DFT results

| compound | symmetry | system | functional | remark | result | observed |
|---|---|---|---|---|---|---|
| NaSr$_{15}$Cu$_8$O$_{24}$ | C2, monoclinic | - | r2SCAN+U | - | G 59 GPa; Young's modulus of elasticity 148 GPa | - |
| rhombohedral AsCePd5 | R-3 | - | r2SCAN meta-GGA | - | highest magnetic moment on any atom 0.88 Bohr magnetons; μ_0M_s 0.00 T; modulus of the electron spin polarization P(E$_F$) 0.00 % | - |
| (011) La$_6$CoPd$_2$ surface | P2$_1$/c, monoclinic | - | PET-MAD | - | E$_{ads}$(H$_2$, molecular) (MLIP energies and geometries) -0.24 eV | - |
| Ba2CoMoO6 | Fm-3m | neutral O vacancy, O-rich | r2SCAN meta-GGA | - | energy of formation 4.22 eV | - |
| (100) La$_5$Ge$_3$N surface | I4/mcm, tetragonal | - | r2SCAN+rVV10 | - | surface energy per unit area 0.96 J m⁻² | - |
| HfTiInC | P$\bar{3}$m1, trigonal | - | r2SCAN meta-GGA | - | V/N 16.4 A^3/atom | - |
| (10$\bar{1}$0) LuGaO$_3$ surface | P6$_3$/mmc, hexagonal | - | r2SCAN meta-GGA | - | surface energy per unit area 1.12 J m⁻² | - |
| (132) Cu$_2$MgSiSe$_4$ surface | I$\bar{4}$, tetragonal | - | r2SCAN+rVV10 | may be polar | surface energy per unit area 0.67 J m⁻² | - |
| La$_2$MnTiO$_6$ | P2$_1$/c, monoclinic | V$_{\mathrm{O}}$[0], in the oxygen-rich limit | r2SCAN meta-GGA | - | energy of formation 6.14 eV | - |
| Zr$_{15}$GeO$_{32}$ | P1, triclinic | - | DFT (PBEsol) | - | bulk modulus K 214 GPa | - |
| V$_5$Si$_3$ | I4/mcm, tetragonal | - | r2SCAN meta-GGA | - | density 5.48 g/cc; energy relative to competing phases -74 meV per atom; cohesive energy (E$_{coh}$) 5.28 eV per atom; DOS(E$_F$) 0.58 per eV per atom | density 5.33 g/cm³ (tetragonal, W5Si3 type, high-temperature phase) |
| Hf$_2$IrAl$_8$ | P4/mmm, tetragonal | - | r2SCAN, from the Fermi surface | - | direction-averaged plasma frequency 4.89 eV | - |